compound	case	functional	remark	initial-state chemical shift of the O 1s binding energy from its mean in the defect-free film [eV]	initial-state O 1s core-level binding energy shift relative to the same atom in the defect-free structure [eV]
amorphous In-Ga-Zn oxide (In:Ga:Zn = 2:1:3)	O atom (bonded to 2 In and 2 Zn; 3.39 Å from the defect) at interstitial H (charge -1; as H on metal; nearest metals Zn at 1.7 Å, In at 2.0 Å, Zn at 3.0 Å, In at 3.0 Å and Zn at 3.5 Å)	r²SCAN	not checked against measurements; a learned potential made the glass; usually not the lowest form at this charge; without the cell's charged background, about 0.2 eV higher per unit of positive charge; with the core hole its sign may differ	-0.06	-0.02
amorphous In-Ga-Zn oxide (In:Ga:Zn = 4:2:3)	O atom (neighbours Zn at 2.00 Å (which has 4 O), In at 2.09 Å (5 O), In at 2.20 Å (5 O), In at 2.45 Å (6 O); 2.23 Å from the defect) at an O vacancy (charge +2; the missing O was bonded to 2 In, 1 Ga and 1 Zn; nearest metals Zn at 2.0 Å, In at 2.3 Å, In at 2.4 Å, Ga at 2.5 Å and Ga at 2.7 Å)	r²SCAN	not checked against measurements; a learned potential made the glass; without the cell's charged background, about 0.2 eV higher per unit of positive charge; with the core hole its sign may differ	0.41	0.95
amorphous InGaZnO₄ (a-InGaZnO₄)	O atom (bonded to 2 In and 2 Ga; to 1 In and 2 Ga without the defect; 3.42 Å from the defect) at interstitial H (charge -1; as a hydroxyl; nearest metals Ga at 2.4 Å, In at 2.6 Å, Ga at 2.7 Å, Zn at 2.8 Å and In at 3.3 Å)	r²SCAN	not checked against measurements; a learned potential made the glass; it may ionize in a larger cell; metals trap two of the electrons, and in HSE06 such forms are almost never as stable as charge +1; without the cell's charged background, about 0.2 eV higher per unit of positive charge; with the core hole its sign may differ	0.34	0.34
amorphous phase of In-Ga-Zn-O with 2:1:2 cation stoichiometry	O atom (bonded to 2 In, 1 Ga and 1 Zn; 3.45 Å from the defect) at interstitial H (charge +1; as a hydroxyl; nearest metals Ga at 2.3 Å, Ga at 2.3 Å, Zn at 2.7 Å, In at 2.8 Å and Zn at 3.0 Å)	r²SCAN	not checked against measurements; a learned potential made the glass; without the cell's charged background, about 0.2 eV higher per unit of positive charge; with the core hole its sign may differ	0.05	-0.01
amorphous phase of In-Ga-Zn-O with 4:1:1 cation stoichiometry	O atom (bonded to 2 In, 1 Ga and 1 Zn; to 3 In and 1 Zn without the defect; 1.79 Å from the defect) at interstitial H (charge -1; as a hydroxyl; nearest metals In at 2.4 Å, Zn at 2.5 Å, In at 2.5 Å, In at 2.8 Å and In at 2.9 Å)	r²SCAN	not checked against measurements; a learned potential made the glass; metals trap two of the electrons, and in HSE06 such forms are almost never as stable as charge +1; includes a lasting rearrangement of the glass; without the cell's charged background, about 0.2 eV higher per unit of positive charge; with the core hole its sign may differ	-0.17	-0.22
amorphous In-Ga-Zn oxide (In:Ga:Zn = 1:1:2)	O atom (bonded to 3 In; 3.33 Å from the defect) at an O vacancy (charge +2; the missing O was bonded to 1 In, 1 Ga and 2 Zn; nearest metals Zn at 2.4 Å, In at 2.4 Å, Zn at 2.6 Å, Ga at 2.8 Å and Ga at 3.6 Å)	r²SCAN	not checked against measurements; a learned potential made the glass; includes a lasting rearrangement of the glass; without the cell's charged background, about 0.2 eV higher per unit of positive charge; with the core hole its sign may differ	-0.21	0.06
amorphous In-Zn-O with In:Zn = 2:1	O atom (bonded to 2 In and 2 Zn; 3.73 Å from the defect) at interstitial H (charge +1; as a hydroxyl; nearest metals Zn at 2.3 Å, In at 2.6 Å, In at 2.6 Å, Zn at 2.6 Å and In at 2.9 Å)	r²SCAN	not checked against measurements; a learned potential made the glass; without the cell's charged background, about 0.2 eV higher per unit of positive charge; with the core hole its sign may differ	-0.18	-0.06
amorphous In-Zn-O with In:Zn = 1:1	O atom (bonded to 2 In and 2 Zn; to 3 In and 1 Zn without the defect; 2.37 Å from the defect) at an O vacancy holding one H (charge +1; as H on metal; the missing O was bonded to 1 In and 3 Zn; nearest metals Zn at 1.9 Å, Zn at 2.0 Å, Zn at 2.1 Å, Zn at 2.7 Å and In at 3.0 Å)	r²SCAN	not checked against measurements; a learned potential made the glass; includes a lasting rearrangement of the glass; without the cell's charged background, about 0.2 eV higher per unit of positive charge; with the core hole its sign may differ	-0.41	-0.11
amorphous In-Zn oxide (In:Zn = 1:3)	O atom (bonded to 2 In and 2 Zn; 3.99 Å from the defect) at interstitial H (charge +1; as a hydroxyl; nearest metals Zn at 2.3 Å, In at 2.5 Å, Zn at 2.7 Å, Zn at 2.7 Å and Zn at 2.8 Å)	r²SCAN	not checked against measurements; a learned potential made the glass; includes a lasting rearrangement of the glass; without the cell's charged background, about 0.2 eV higher per unit of positive charge; with the core hole its sign may differ	0.30	0.18
amorphous phase of In-Ga-Zn-O with 2:2:1 cation stoichiometry	O atom (bonded to 1 In, 1 Ga and 1 Zn; 3.16 Å from the defect) at interstitial H (charge -1; as a hydroxyl; nearest metals In at 2.6 Å, In at 2.6 Å, In at 2.8 Å, Zn at 3.1 Å and In at 3.2 Å)	r²SCAN	not checked against measurements; a learned potential made the glass; metals trap two of the electrons, and in HSE06 such forms are almost never as stable as charge +1; includes a lasting rearrangement of the glass; without the cell's charged background, about 0.2 eV higher per unit of positive charge; with the core hole its sign may differ	-0.82	0.04
amorphous phase of In-Ga-Zn-O with 1:3:2 cation stoichiometry	O atom (bonded to 2 In and 1 Ga; to 3 In and 1 Ga without the defect; 2.39 Å from the defect) at an O vacancy (charge +2; the missing O was bonded to 2 In and 1 Zn; nearest metals In at 2.2 Å, In at 2.5 Å, Zn at 2.7 Å, Ga at 3.4 Å and Ga at 3.5 Å)	r²SCAN	not checked against measurements; a learned potential made the glass; includes a lasting rearrangement of the glass; without the cell's charged background, about 0.2 eV higher per unit of positive charge; with the core hole its sign may differ	0.51	0.47
amorphous phase of In-Ga-Zn-O with 2:1:1 cation stoichiometry	O atom (bonded to 2 In and 1 Zn; 3.03 Å from the defect) at an O vacancy holding one H (charge -1; as H on metal; the missing O was bonded to 4 In; nearest metals In at 1.9 Å, In at 2.4 Å, In at 2.7 Å, In at 2.9 Å and In at 3.5 Å)	r²SCAN	not checked against measurements; a learned potential made the glass; it may ionize in a larger cell; metals trap two of the electrons, and in HSE06 such forms are almost never as stable as charge +1; without the cell's charged background, about 0.2 eV higher per unit of positive charge; with the core hole its sign may differ	-0.18	0.10